Computed values

r2SCAN+rVV10 run on GdSbO₂Br₂ [P4mm] finished: exfoliation energy (E_exf) = 25.0 meV/Å^2
VASP (PBEsol with hybrid band edges) run on Si, doped with 10^20.25 cm⁻³ Al, grown at 625 °C with 10^−1 bar of hydrogen, annealed at 300 °C finished: log10 of the hole concentration in cm⁻³ = 19.66, solute supersaturation Δμ = 0.673 eV
HSE (25% exact exchange in Si, 33% in Ge) defect energies with mass action run on germanium (dopant: gallium, concentration: 10^20.37 atoms/cm³, growth temperature: 900 °C) (remark: in holes, at the solubility limit) finished: log10 of the doping limit in cm⁻³ = 20.72
r2SCAN+rVV10 run on La₂Ti₂Ge₂H₃ [I4/mmm] finished: maximum magnetic moment on an individual atom = 0.50 μB, μ_0M_s = 0.00 T, magnitude of the spin polarisation of the Fermi-level density of states = 0.0 %, magnetic energy difference ΔE = E_other − EFM (lowest-energy other order) = -2 meV per magnetic atom
PBE run on hcp Ru [P6₃/mmc], (10-10) face finished: work function φ = 4.78 eV; vs experiment: work function 4.6 eV (single crystal, (10-10) face, recommended from several methods)
r²SCAN run on HgZr₂AsTe₂ [P-3m1] finished: volume per atom = 28.2 A^3/atom
VASP (PBEsol with hybrid band edges) run on MoS₂–15% WS₂ solid solution with 10^17.85 cm⁻³ P doping, grown at 650 °C (anion share 0.7) (remark: in holes, at the solubility limit) finished: log10 of the doping limit in cm⁻³ = 15.73
r²SCAN run on BaPoO₃ [Pna2₁] finished: magnetization M = 0.00 Bohr magnetons per atom
r²SCAN run on YOs₂B₂ [Fddd] finished: calculated energy band gap = 0.00 eV
Our DFT code (PBEsol) run on BN: monolayer hexagonal BN with 3 C and 1 O added, and 3 B removed, structure 9f48e4 finished: E − E_start = -1.05 eV
r2SCAN+rVV10 run on Pt₂In₃ [P-3m1], (0001) face finished: surface energy per unit area = 1.26 J m-2
r2SCAN, against HSE06's band edges run on ordered Rb₀.₃₇₅K₀.₆₂₅NbN₂ [P-1], Zr substituting for Nb (ZrNb) finished: donor level below the CBM = 2.69 eV, acceptor energy level EA measured from the top of the valence band = 0.40 eV, deepest defect level measured from the nearest band edge = 0.40 eV, classical barrier for nonradiative carrier capture = 6.41 eV